Q: What does B3LYP give for Mg₆Al₂ScGaO₁₂ (space group Pm, No. 6) (remark: doubtful: it includes the strain energy of another functional's geometry)?
A: The formation energy referenced to the R3m phases of Mg₃AlGaO₆ and Mg₃AlScO₆ is -3.455 meV/atom.